First-principles data

formula  system  functional  remark  result
bare NiSi(010), in the setting Pnma, whose b is the shortest axis  C atom (bonded to H and 2 C, and to Ni of the surface; one of 2 alike) of intact adsorbed benzene, coverage 0.89 per nm²  r²SCAN on r²SCAN+rVV10 geometries  the thin slab distorts; the surface is metastable, as it has a lower form  Bader effective charge of carbon in the ground state -0.12 e; Bader charge on C in the core-hole state, including the charge of the hole -1.22 e; number of electrons gained by the adsorbate on core-hole formation from Bader analysis, which overestimates the charge transfer 0.78
a C dangling bond (backed by three Si) near the interface of SiO2 on the polar faces of 4H-SiC  0.8 Å into the 4H-SiC from interface 2, the C face, (000-1), of 4H-SiC against SiO2, total charge 0, reaction: C• + H2O → C-OH + H  r2SCAN  one path at one site in one model; the released atom ends up bonded, not free; an end point may not be fully relaxed; not checked against measurements  energy of the transition state with respect to the neutral dangling bond plus free H$_2$O 2.65 eV; FS energy referenced to the separated reactants, neutral dangling bond and gas-phase H$_2$O 1.84 eV